We ran rev-vdW-DF2 on ScI3 adsorbed on the I-precovered (5.2 nm⁻²), Al/Sc-terminated Al3Sc(111) surface (periodic surface cell of 1.16 square nanometres) (remark: an adsorbed state may be short-lived) and found that its shortest adsorbate-to-substrate Sc–Al bond distance is 2.92 Å, its shortest adsorbate-to-substrate I–Sc bond distance is 2.93 Å and its longest Sc–I bond in the adsorbed species is 2.79 Å.